With LAK on r2SCAN geometries, we obtain for W-substituted cubic SrTiO3 (Pm-3m) ([W] = 2.1×10²¹ cm⁻³, 12.5% of Ti sites) (periodic neutral impurities, r2SCAN lattice of the undoped host, spin-orbit coupling neglected) (remark: not checked against measurements) a doped-to-undoped band velocity ratio at the Fermi surface, corrected for supercell band folding of 1.02, a Fermi-surface spectral weight of the unfolded band of 94 %, a W character of the band at the Fermi surface of 21 % and a Fermi-surface band character from the original atom on the dopant site, before substitution of 12 %.
Calculations on the recoil ejection of HfCl from the surface of amorphous HfO2 with 6.7 OH per nm², then with OH replaced by Cl at 5.0 per nm² (HfCl launched outward along the surface normal with 13.25 eV, all its atoms at one velocity, 3 Hf-O and 2 Hf-Cl surface bonds, Hf 2.36 Å below the highest atom, 1.19 nm² cell at 0 K, single run, the outgoing fragment being the kicked atoms with any ligands still hanging on, minus any that broke away) with r2SCAN molecular dynamics (remark: may be off, as the trajectory didn't conserve energy well; a learned potential made the glass) yield a restoring force on the departing fragment at 14.8 fs of 5.36 eV/Å, a restoring force on the departing fragment at 32.8 fs of 7.22 eV/Å, a restoring force on the departing fragment at 52.3 fs of 5.33 eV/Å, a restoring force on the departing fragment at 79.23 fs of 4.44 eV/Å, a restoring force on the departing fragment at 115.23 fs of 0.10 eV/Å and a restoring force on the departing fragment at 154.23 fs of 1.67 eV/Å.
With HISS, we obtain for an H-containing O vacancy near the interface of Al2O3 on an In-terminated InP(001) surface (0.1 Å into the amorphous Al2O3 from interface 1, the upper cation-terminated (001) face of InP against Al2O3) (remark: one site in one model; includes a wider rearrangement of the stack; not checked against measurements) an energy gain on capture of a free H atom (positive if bound) without change of the charge state +1 of 3.63 eV, an energy gain on capture of a free H atom (positive if bound) without change of the charge state 0 of 2.39 eV, an energy gain on capture of a free H atom (positive if bound) without change of the charge state -1 of 2.46 eV and a H binding energy E_b (free-atom reference, positive if bound, E_F at the InP CBM) of 2.39 eV.
With r2SCAN+rVV10, we obtain for the reaction SiH2(g) + H* → SiH3* (insertion in a surface bond) at a surface N atom on H-covered GaN(000-1) (H on three top atoms in four, 1.05 nm² cell) a q_Bader of the reacting N atom at the TS of -1.59 e, a q_Bader of the reacting H atom at the TS of -0.05 e and a q_Bader of the reacting Si atom at the TS of 1.81 e.
With HSE06 on r2SCAN geometries, we obtain for Zn2SnO4 (P4122) with Si on 6.25% of the Zn sites (1.5×10²¹ cm⁻³) (periodic array of neutral dopants, site beside 4 O, at the undoped r2SCAN lattice, site symmetry 2, no spin-orbit coupling) (remark: not checked against measurements) a calculated band gap E_g of the undoped host of 3.226 eV.
With PBEsol ΔSCF on r2SCAN geometries, we obtain for an O atom (bonded to 3 Hf at 2.03 to 2.27 Å and 1 La at 2.28 Å; bonded to the added La; 3.4 Å into the amorphous HfO2 from the electrode's outer plane) at La on Hf's site (2.7 Å into the amorphous HfO2 from the electrode's outer plane) in a stack of Ti3AlC(001)/a-HfO2/Ti3AlC(001) stack (remark: atoms' shifts narrowly missed their lab check; one small model of the interface; the stack's own moments are left out; the shift's zero is unsure by a few tenths of an eV) an O 1s core-level shift (CLS) referenced to the average binding energy 3 to 5.5 Å from the metal in amorphous HfO2 with the defect absent of -0.22 eV, an initial-state contribution to the O 1s core-level shift relative to the average line 3 to 5.5 Å from the metal in defect-free amorphous HfO2 of -0.07 eV and a total minus initial-state O 1s binding-energy shift, both referenced to the average 3–5.5 Å from the metal in amorphous HfO2 without the defect of -0.15 eV.
With HSE06, we obtain for LiRh3 (space group Imm2) (remark: not checked against measurements) an areal ballistic conductance for transport normal to the (111) plane of 1.30 ×10¹⁵ S/m² and a mean ballistic G/A, averaged over all planes of 1.13 ×10¹⁵ S/m².
Calculations on the band of the Hf-O stretch of OH bonded to Hf (the higher in wavenumber of 2 such; one mode per cell) at the reacting site before the step Hf-O-H* + SiMe3(NMe2) → Hf-O-SiMe3* + HNMe2 (earlier: HfCl4 binds at O-H and loses Cl as HCl, then H2O replaces the grafted group's Cl with OH, releasing HCl (three times)) on SiO2(101) (α-cristobalite, 4.9 single silanols/nm²) (in-plane cell area of 1.6 nm²) with PBEsol (remark: such values missed their lab check in r2SCAN+rVV10; less sure, as it couples to atoms that were held) yield a harmonic vibrational wavenumber ν̃ of 695 cm-1.
Calculations on an F atom (in C5H2F6O2; bonded to C; one of 6 alike) of reacted hexafluoroacetylacetone (enol) (turned into C5H3F6O3 (with OH from the slab, on Ge)) on Ge(100)-(2×1), with one OH and one H on each dimer, and every OH on the same side of the row (coverage 0.78 per nm²) with r2SCAN on r2SCAN+rVV10 geometries (remark: other products may be lower) yield a ground-state q_Bader(F) of -0.66 e, a QTAIM charge of F in the presence of the core hole, including the hole's charge of 0.07 e, a gain in QTAIM electron population of the adsorbate due to the core hole (exaggerates the charge transfer) of 0.13 and a range (max − min) of F 1s shifts over like atoms in the initial-state approximation of 0.17 eV.
With harmonic transition-state theory on r2SCAN+rVV10//rev-vdW-DF2, we obtain for the reaction Co(iPr-dad)2* → Co(CH3CH(CH3)NCHCNCH(CH3)CH3)(iPr-dad)* + H* on Co/Si-terminated CoSi(100) precovered with 14.1 Si per nm² (1.56 nm² cell, iPr-dad: 1,4-diisopropyl-1,4-diazabutadiene) (remark: the same calculation in rev-vdW-DF2 missed its lab check on clean surfaces' barriers; the surface itself rearranges; the energy of spin polarization is rev-vdW-DF2's; the slab's lower magnetic state isn't used; may be too fast, as any rise to the separated fragments isn't counted) a log10 of the rate constant of the forward reaction in s⁻¹ at 200 °C of 2.8, a log10 of the rate constant of the forward reaction in s⁻¹ at 300 °C of 4.7 and a log10 of the rate constant of the forward reaction in s⁻¹ at 400 °C of 6.1.
Calculations on a 2-atom Zn cluster on Si(100)-(2×1), with one H on each dimer atom (lowest form found, unreacted with the surface) with r2SCAN+rVV10 (remark: this method missed its lab check) yield a −E_form per atom of the adsorbed cluster, relative to isolated adatoms (positive = stable) of 0.11 eV, a single-atom removal energy, referenced to an isolated adatom on the surface of 0.23 eV, a ΔE per atom relative to bulk metal of 1.30 eV and an E_b/n relative to isolated gas-phase atoms (positive = bound) of 0.39 eV.
Calculations on an As vacancy complexed with 2 F near the Al2O3/Ga-terminated GaAs(001) heterointerface (1.7 Å deep in GaAs, from interface 1 at its cation-terminated top (001) face bordering Al2O3) with HSE06 (remark: one site in one model; this method missed its lab check) yield an E(+1/-1) − E_V, with E_V of GaAs of 0.81 eV.
Calculations on the reaction Ni* + ZrCl4(g) → [1 Zr in Ni's place, with 2 Cl adsorbed]* + NiCl2(g) at a top Ni atom (originally bonded to 5 O) on bare NiO(100) (1.38 nm² cell) with rev-vdW-DF2//r2SCAN+rVV10 (remark: not checked against measurements) yield a conversion-step reaction energy (negative = exothermic) of -1.62 eV.
Calculations on an O atom (bonded to 2 Si at 1.55 to 1.70 Å with an angle of 173°; 3.2 Å from the defect's centre; 5.7 Å into the amorphous SiO2 from the interface) at interstitial H (charge -1; 5.1 Å into the amorphous SiO2 from the interface) in a stack of SiO2 on (001) silicon under 1.5% in-plane biaxial compression with PBEsol ΔSCF on HSE06 geometries (remark: atoms' shifts narrowly missed their lab check; one small model of the interface) yield an O 1s BE shift vs. the same atom without the defect of -2.20 eV, an initial-state term of ΔE_B(O 1s) relative to the same atom in the defect-free model of -2.05 eV and a final-state component of the O 1s CLS vs. the same atom in the defect-free cell of -0.15 eV.
With HSE06, we obtain for a C_O center in MgO (magnesium monoxide) (spin magnetic moments of 0 and 1 μB in charge states +6 and +5, respectively) (remark: it has rearranged away from the named sites; one charge is never the lowest (negative U); an unsure charge correction) a ΔQ (+6/+5) of 1.92 amu^½ Å and a maximum displacement of any atom between the q = +6 and q = +5 geometries of 0.21 angstrom.
With B3LYP-D4/C-PCM, we obtain for the second activated complex formed as F⁻ breaks the Si–O bond of SiH(GeH3)2-OH (a cluster mimicking SiGe) in aqueous solution (3 further explicit waters, etchant at 1 mol/L, associative path; at this point: Si-O breaks and 2 H transfers) a length of the Si–O bond to the leaving group of 2.489 angstrom and an abs(ν_imag) of 734 cm-1.
With LDA, we obtain for GaN:Zn,Mo (25 and 8.33 cat%, respectively), layered hexagonal structure with the layers fixed flat (stress-free, Ga32Zn12Mo4N48 SQS supercell, one configuration) (remark: not checked against measurements; an electronic state is unsure; a structure has almost no gap, so the k-mesh may be too coarse; a structure wasn't relaxed in its final electronic state) a total energy relative to the wurtzite structure of 319.3 meV per formula unit.
With r2SCAN with semicore states, we obtain for an O atom (bonded to 3 Ga at 1.87 to 1.91 Å) (the lower in coupling of 2 such) in a-Ga2O3 (quenched, defect-free, sample ID 5) (remark: such values missed their lab check; a learned potential made the glass) a ¹⁷O quadrupole coupling C_Q (eQV_zz/h) of 5.55 MHz.
With LAK on r2SCAN geometries, we obtain for an O atom (bonded to 1 In and 3 Zn at 1.94 to 2.27 Å) in In-Ga-Zn oxide (amorphous, 2:1:3 metal atomic ratio) (quenched, defect-free, sample ID 3) (remark: such values missed their lab check; a learned potential made the glass) a ¹⁷O quadrupole coupling C_Q (eQV_zz/h) of 0.94 MHz.
Calculations on a C atom (bonded to 3 H and N; C-N 1.46 Å; one of 7 alike) of intact adsorbed Ti(NMe2)4 on bare monoclinic ZrO2(-111) (coverage 0.75 per nm²) with r2SCAN+rVV10 yield a shortest C-H bond distance of 1.09 angstrom, a max. C-H bond distance of 1.10 angstrom and a z coordinate relative to the highest non-hydrogen atom of the slab without adsorbate of 2.1 angstrom.
Calculations on a free-standing (010) film of 6 cation layers cut from monoclinic (P21/c) Hf0.5Zr0.5O2 (Hf and Zr in alternate planes, at +3% biaxial strain, bare) with one-shot HSE06 on r2SCAN+rVV10 orbitals and geometries (remark: not checked against measurements; the k-mesh can miss a band edge) yield an electron affinity (EA) based on the bulk conduction band edge, averaged over the top and bottom surfaces of 3.33 eV.
With ωB97M-V/SMD//B3LYP-D4, we obtain for the cleavage of the Ga–N bond by aqueous OH⁻ in the GaCl2(H2O)-NHGa(OH)2(H2O) cluster model of GaN (3 more waters included explicitly, 1 mol dm⁻³ etchant, proceeds by hydrolysis) (remark: this method missed its lab check; includes the metal's uptake of water; the metal may hold too few waters; forms with a further bridge, which can be much lower, were left out) a relative electronic energy of the pre-reactive complex (separated reactants set to zero) of -141.8 kJ/mol, a ΔE‡ for Ga–N cleavage relative to separated reactants of -84.1 kJ/mol and an E_elec(PC) rel. to isolated reactants of -152.2 kJ/mol.
With harmonic transition-state theory on rev-vdW-DF2, we obtain for the reaction Al(C2H5)(Cp)* → Al(Cp)* + C2H5* on Al-terminated Ni2Al3(10-11) (remark: this method missed its lab check on barriers; an adsorbate's ring lies on the surface, and has nearly left its metal; the barrier may be far too high, as the path may not begin at the reactant's lowest pose) a log10 of the rate constant of the forward reaction in s⁻¹ at 200 °C of 5.7, a log10 of the rate constant of the forward reaction in s⁻¹ at 300 °C of 6.9 and a log10 of the rate constant of the forward reaction in s⁻¹ at 400 °C of 7.8.
With PBEsol on HSE06 geometries, we obtain for Sc on Al's site next to a vacancy of N in wurtzite AlN (space group P63mc) (charge 0, spin 1/2, about Cs symmetry, nucleus: Al with 4 N at 1.87 to 1.90 Å, 5.35 Å from the atom with the most spin, mean of 2 alike) a ²⁷Al C_Q of 2.00 MHz and a N↑ − N↓ in the atom's Voronoi cell of 0.009 electrons.
With HSE06, we obtain for a N_O center in zircon (ZrSiO4) (N↑ − N↓ equivalent to 1 μB at q = +2 and 0 μB at q = +1, higher-lying local minimum at q = +1) (remark: one charge is never the lowest (negative U); the same atoms are lower as another defect; such energies were too low in their lab check) a vertical PL energy, conduction band electron captured by the defect at q = +2 of 3.68 eV, a vertical defect-to-conduction-band transition energy, initial charge +1 of 6.20 eV, a photon energy of vertical emission on hole capture at charge +1, if radiative of 0.26 eV and an optical ionization energy (vertical) for hole detrapping from charge +2 of 2.78 eV.
Calculations on vanadium incorporated on the Si sublattice adjacent to a C interstitial in 4H-carborundum (space group P6_3mc) (4H polytype, charge +2, Cs symmetry, local vibrational mode: the 2nd highest of 3 found about its light atoms, mostly of atoms other than the defect's C, in a phonon gap) with r2SCAN (remark: its lab check passed, but had no case like this; further local modes may be missing) yield a harmonic isotope shift ν(¹³C) − ν(¹²C) for one C neighbor 1.47 Å from the defect's C of -16.7 cm-1.
Calculations on a recoiling B atom in BN (hexagonal BN structure, bonded to 3 N, 192-atom cell at 0 K, at r2SCAN+rVV10's lattice, kicked along [0.82 0.18 -1 0.92], 69° from pointing at a bonded neighbour, on a line that passes 0.7 Å from the B atom 4.3 Å ahead, one trajectory after a recoil of 35.7 eV) with HSE06 on r2SCAN geometries (remark: not checked against measurements) yield a maximum potential energy along the trajectory relative to the perfect crystal of 29.08 eV.
With r2SCAN, we obtain for a Zn atom (neighbours O at 1.89, 1.96, 2.00 and 2.11 Å; nearest metal Zn at 3.19 Å; 2.59 Å from the defect) at interstitial H (charge +1; as a hydroxyl; nearest metals Zn at 2.4 Å, Zn at 2.6 Å, Ga at 2.6 Å, In at 2.8 Å and Ga at 2.8 Å) in In-Ga-Zn oxide (amorphous, 1:1:2 metal atomic ratio) (remark: not checked against measurements; a learned potential made the glass; without the cell's charged background, about 0.2 eV higher per unit of positive charge; with the core hole its sign may differ) an initial-state chemical shift of the Zn 1s binding energy from its mean in the defect-free film of 0.06 eV and an initial-state Zn 1s core-level shift (CLS) from the same atom's binding energy in the pristine structure of 0.62 eV.
With HSE06 on r2SCAN geometries, we obtain for an O atom (bonded to 1 In and 2 Ga; 1.92 Å from the defect) at an O vacancy holding two H (charge +2; as one H on metal and a hydroxyl; the missing O was bonded to 2 In and 2 Ga; nearest metals Ga at 2.0 Å, In at 2.3 Å, Ga at 2.3 Å, In at 3.0 Å and In at 3.3 Å) in a-InGaO (In:Ga = 1:1) (remark: such values missed their lab check; a learned potential made the glass) a ¹⁷O quadrupole coupling C_Q (eQV_zz/h) of 4.16 MHz.
Calculations on Mn on Y's site in cubic Y2O3 (space group Ia-3) (on the Y site with 6 O neighbours at a mean 2.28 Å, net spin 3 μB at charge +1 and 4 μB at charge 0) with DD-r2SCAN (remark: the carrier changes its orbital on the way; the host also self-traps holes; such barriers missed their lab check, and real ones can be far lower) yield a classical hole capture barrier at charge 0 from the configuration coordinate diagram of 0.20 eV and a Marcus barrier for valence-band hole capture by the 0 charge state of 0.09 eV.
Calculations on a Mg_Ge center in α-quartz germanium(IV) oxide (space group P3_121) (spin magnetic moments of 1 and 0 μB in charge states -1 and -2, respectively) with DD-r2SCAN (remark: such values missed their lab check) yield a PL FWHM (0 K, electron capture, initial charge -1) of 0.59 eV.
Calculations on a C atom (in C2H5N; bonded to 3 H and N) of the adsorbed product of the step NMe2* → MeN=CH2* + H* (earlier: NMe2 is adsorbed alone) on clean W(110) (coverage 0.88 × 10¹⁴ cm⁻²) with RPBE ΔSCF on r2SCAN+rVV10 geometries (remark: its lab check passed, but had no case like this; the product may have lower forms) yield a C 1s core-level binding energy relative to E_F (calibrated against one experimental peak) of 285.44 eV.